First-principles data

CoNiGeSi [P21], (100) surface, 9.2 Å film by PET-OMat-S (machine-learned potential) => γ_surf 1.12 J m⁻²